First-principles data

the reaction CH2NH* → CH2* + NH* on Ru(0001) was studied in RPBE//rev-vdW-DF2 (remark: not checked against measurements), where its reaction energy with each species adsorbed separately equals -0.73 eV.

a single gas-phase pair of neutral Na and K atoms (lowest-lying state found, measured from the free-atom dissociation limit) was studied in scalar-relativistic LDA (remark: not checked against measurements), where its energy relative to the separated atoms at R = 0.9 Å equals 82.92 eV, its energy relative to the separated atoms at R = 1 Å equals 58.74 eV, its energy relative to the separated atoms at R = 1.1 Å equals 41.61 eV, its energy relative to the separated atoms at R = 1.2 Å equals 28.95 eV, its energy relative to the separated atoms at R = 1.3 Å equals 19.83 eV and its energy relative to the separated atoms at R = 1.4 Å equals 13.47 eV.